Compound  System  Functional  Remark  Initial-state Mg 2p binding-energy shift from the perfect crystal (mean over 4 atoms 2.4 Å from the defect's centre) [eV]  Initial-state Mg 2p binding-energy shift from the perfect crystal (one atom 3.2 Å from the defect's centre) [eV]
rock-salt MgO  (F_O + Na_Mg) complex, charge 0  DFT-r2SCAN  such values missed their lab check, which had only other elements  0.34  0.34